[DFT-r2SCAN] amorphous In-Zn-O with In:Zn = 1:2, Zn atom (bonded to 4 O; 4.00 Å from the defect) at an O vacancy (charge +2; the missing O was bonded to 3 In and 1 Zn; nearest metals In at 2.3 Å, Zn at 2.5 Å, In at 2.7 Å, In at 3.2 Å and In at 3.3 Å) (remark: such values missed their lab check; a learned potential made the glass; the sign means little, as η is near 1): C_Q (e²qQ/h) of ⁶⁷Zn = 17.7 MHz, EFG asymmetry parameter η = 0.94
[HSE06 on r²SCAN geometries] low-density amorphous InGaZnO₄ (5.53 g/cm³), Zn atom (bonded to 4 O; 2.43 Å from the defect) at interstitial H (charge -1; as a hydroxyl; nearest metals Zn at 2.4 Å, In at 2.5 Å, In at 2.5 Å, In at 2.6 Å and Ga at 2.9 Å) (remark: such values missed their lab check; a learned potential made the glass; it may ionize in a larger cell; metals trap two of the electrons, and in HSE06 such forms are almost never as stable as charge +1): C_Q (e²qQ/h) of ⁶⁷Zn = -26.1 MHz
[HSE06 on r²SCAN geometries] amorphous In-Ga-Zn oxide (In:Ga:Zn = 1:1:2), Zn atom (bonded to 4 O and 1 H; to 5 O without the defect; 1.62 Å from the defect) at an O vacancy holding one H (charge -1; as H on metal; the missing O was bonded to 1 Ga and 2 Zn; nearest metals Zn at 1.6 Å, Zn at 1.9 Å, Ga at 2.0 Å, Zn at 2.9 Å and Ga at 3.3 Å) (remark: such values missed their lab check; a learned potential made the glass; it may ionize in a larger cell; metals trap two of the electrons, and in HSE06 such forms are almost never as stable as charge +1): C_Q (e²qQ/h) of ⁶⁷Zn = 13.8 MHz
[LAK on r²SCAN geometries] amorphous In-Zn-O with In:Zn = 1:3, Zn atom (bonded to 5 O at 1.94 to 2.22 Å), defect-free, quenched sample 2 (remark: such values missed their lab check; a learned potential made the glass): C_Q (e²qQ/h) of ⁶⁷Zn = -10.9 MHz
[DFT-r2SCAN] amorphous In-Ga-Zn oxide (In:Ga:Zn = 1:1:4), Zn atom (bonded to 5 O; 3.94 Å from the defect) at interstitial H (charge -1; as H on metal; nearest metals Ga at 1.5 Å, Ga at 2.3 Å, Zn at 2.5 Å, Zn at 3.0 Å and Ga at 3.1 Å) (remark: such values missed their lab check; a learned potential made the glass; usually not the lowest form at this charge): C_Q (e²qQ/h) of ⁶⁷Zn = 15.0 MHz, EFG asymmetry parameter η = 0.44
[LAK on r²SCAN geometries] amorphous Ga-Zn-O with Ga:Zn = 2:1, Zn atom (bonded to 4 O; to 3 O without the defect; 3.26 Å from the defect) at an O vacancy (charge 0; the missing O was bonded to 1 Ga and 2 Zn; nearest metals Zn at 1.3 Å, Ga at 1.8 Å, Zn at 2.8 Å, Ga at 3.0 Å and Zn at 3.1 Å) (remark: such values missed their lab check; a learned potential made the glass; includes a lasting rearrangement of the glass): C_Q (e²qQ/h) of ⁶⁷Zn = 19.0 MHz
[HSE06 on r²SCAN geometries] In-Ga-Zn oxide (amorphous, 4:1:1 metal atomic ratio), Zn atom (bonded to 4 O at 1.97 to 2.05 Å), defect-free, quenched sample 4 (remark: such values missed their lab check; a learned potential made the glass): C_Q (e²qQ/h) of ⁶⁷Zn = -16.0 MHz
[LAK on r²SCAN geometries] In-Ga-Zn oxide (amorphous, 1:3:2 metal atomic ratio), Zn atom (bonded to 5 O and 1 H; to 6 O without the defect; 1.87 Å from the defect) at an O vacancy holding one H (charge -1; as H on metal; the missing O was bonded to 1 Ga and 3 Zn; nearest metals Ga at 1.6 Å, Zn at 1.6 Å, Ga at 2.0 Å, Ga at 3.2 Å and Ga at 3.3 Å) (remark: such values missed their lab check; a learned potential made the glass; it may ionize in a larger cell; metals trap two of the electrons, and in HSE06 such forms are almost never as stable as charge +1): C_Q (e²qQ/h) of ⁶⁷Zn = 10.5 MHz